Computed values

Task: estimate the DFT-PBE result for a 2D form of In₂SeS in P3̄m1, No. 164 (4 ML).
Answer: electron affinity (EA) 4.78 eV

Q: What does DFT (LDA) give for InGa₃Al₂N₆ in Cm, No. 8?
A: The lattice parameter a is 11.76 Å, the unit cell dimension b is 3.184 Å and the unit-cell parameter c is 7.584 Å.